Calculated properties

## 4H-SiC in #186, Ti–P defect pair (Ti_Si–P_C), 4H, q = +1, point group C3v
HSE06 at r²SCAN's lattice results
average P–Si bond length over 3 bonds to the defect P: 2.161 Å